* orthorhombic La2Pt3Si5 (Ibam): r²SCAN EFG Vzz (La) -5.27 ×10²¹ V/m², (Vxx − Vyy)/Vzz at the La site 0.45, unsigned quadrupole coupling constant (QCC) of La 26.3 MHz, position of the highest-frequency peak in the lanthanum NQR spectrum 5.51 MHz